crystal; space group; system; method; remark; theoretical band gap [eV]; experiment
cubic Pd6HfSn; Fm-3m; -; PBEsol+DMFT; -; 0.00; -
orthorhombic Sr4Li3AgAs4; Imm2; -; optB88-vdW; -; 0.83; -
hexagonal AlSe; P6_3/mmc; -; HSE12s; -; 0.00; -
rhombohedral Tl2Ga2Se3Te; R3m; (0001) biaxial strain, ε = +0.8%; rVV10; doubtful: the gap is so narrow that the bands may be crossed or inverted; 0.09; -
cubic Ge3As4; P-43m; -; hybrid DFT (HSE06); -; 0.66; -
orthorhombic Na2GeClBr3; Immm; -; hybrid DFT (HSE06); -; 1.67; -
tetragonal FeSi2; -; under uniaxial strain of +1% in the [001] direction; DFT-PBEsol; -; 0.00; unstrained FeSi2 (β, Cmce): band gap 0.85 eV (direct, approximate)
monoclinic Be2Cd2ZnHgS6; Cm; +0.75% [100]/[010] shear strain; DD-r2SCANH; -; 2.80; -
Sr2LuWO6; C2/m; +4.5% shear strain between [100] and [010]; HSE12; -; 0.00; -
orthorhombic Ba2TaNO3; Cmcm; -; GW (G0W0 from r2SCAN); -; 2.03; -
tetragonal TiZnGa2; P4/mmm; -; hybrid DFT (HSE06); -; 0.00; -
trigonal ZrTiSnSe6; P3m1; under uniaxial strain of +1.5% in the [0001] direction; DFT (LDA); -; 0.00; -